{"formula": "ordered InP0.125As0.875", "sg": "Pmm2, no. 25", "case": "C substituting for As (CAs) (site 5 of 5), substituted fraction x = 1/14", "xc": "DFT-LDA", "calculated gap between filled and empty levels [eV]": 0.000}
{"formula": "CuGaTe4Zn2", "sg": "I-42m, no. 121", "case": "Br substituting for Te (BrTe), substituted fraction x = 1/16", "xc": "HSE06 hybrid DFT", "substitution energy [eV]": 0.92}
{"formula": "Pd3V", "sg": "Pm-3m, no. 221", "case": "(111) surface, 11.1 Å slab", "xc": "HSE06 hybrid DFT", "density of states within about 0.2 eV of the Fermi level [states/eV per atom]": 0.380, "spin polarisation near the Fermi level [%]": 5.76, "largest spin moment on one atom [μB]": 2.186}
{"formula": "Be4CN8Si3", "sg": "C2, no. 5", "xc": "PET-OMAD-S+D3(BJ) (machine-learned potential)", "shear modulus (Hill average) [GPa]": 188.3, "Young's modulus (Hill average) [GPa]": 450.9, "highest zone-centre vibration of the computed cell [cm⁻¹]": 991.6, "energy of mixing from BeCN2 and BeSiN2 in the I-42d structure [meV/atom]": 64.26, "Poisson's ratio (Hill average)": 0.197, "longitudinal speed of sound in a polycrystal [km/s]": 12.29}
{"formula": "TiCoAgAl", "sg": "P4mm", "xc": "HSE12s", "density of states within about 0.2 eV of the Fermi level [states/eV per atom]": 0.625, "mean Fermi velocity [10⁵ m/s]": 3.428}
{"formula": "Ti4SiC2Sb", "sg": "P-6m2", "case": "(11-20) surface, 6.2 Å film", "xc": "HSE06 hybrid DFT", "density of states within about 0.2 eV of the Fermi level [states/eV per atom]": 0.320}
{"formula": "Au4In5Sn3", "sg": "Cm", "case": "Ga substituting for In (site 3 of 5), 1 in 15", "xc": "DFT (PBEsol)", "density of states within about 0.4 eV of the Fermi level [states/eV per atom]": 0.346}
{"formula": "CaMgSn6", "sg": "P4/mmm, no. 123", "case": "neutral Ca on the Mg site (CaMg), 32-atom supercell, elemental reference states", "xc": "PET-OMAD-S (machine-learned potential)", "formation energy [eV]": -1.55}